Computed values

- rutile (titanium dioxide), Tc-for-Ti substitution (TcTi), total magnetic moment 1 μB for q = +2 and 2 μB for q = +1: DFT-HSE06 (remark: depends on the cell's size; such barriers missed their lab check, and real ones can be far lower) nonradiative electron capture barrier in the Marcus approximation, charge state +2 before capture 0.32 eV
- zinc-blende ZnS (F-43m), S on Zn's site, net spin 0 μB at charge +2 and 1 μB at charge +1: HISS (remark: the spin is unsure; a lower electronic state was found; such barriers missed their lab check, and real ones can be far lower) nonradiative electron capture barrier in the Marcus approximation, charge state +2 before capture 1.00 eV, classical hole capture barrier at charge +1 from the configuration coordinate diagram 0.09 eV, Marcus activation energy for hole capture by the defect in charge state +1 0.08 eV
- zinc-blende Si0.5Ge0.5 (No. 216), defect pair of a Ge vacancy and a C-for-Si substitution (VGe–CSi), chemically ordered alloy, total spin moment of 0 μ_B in the 0 charge state and 1 μ_B in the -1 charge state: DFT-HSE06 (remark: the same atoms are lower as another defect; the spin is unsure; may be a broken-symmetry spin state; such barriers missed their lab check, and real ones can be far lower) Marcus activation energy for hole capture by the defect in charge state -1 0.02 eV
- gallium nitride (GaN), defect pair of a Ga vacancy and a Cd-for-Ga substitution (VGa–CdGa), N↑ − N↓ equivalent to 2 μB at q = 0 and 3 μB at q = -1, higher-lying local minimum at q = 0: DFT-HSE06 (remark: the same atoms are lower as another defect; may be a broken-symmetry spin state; the spin is unsure; the carrier changes its orbital on the way; such barriers missed their lab check, and real ones can be far lower) Marcus activation energy for hole capture by the defect in charge state -1 0.18 eV